According to PBEsol, Sr2PbTiO6 (space group I4/m) has a volume per atom of 13.1 Å³/atom.
According to PBEsol, PbCdSTe (space group P4/mmm) (at 0.5 GPa) has a volume per atom of 26.6 Å³/atom.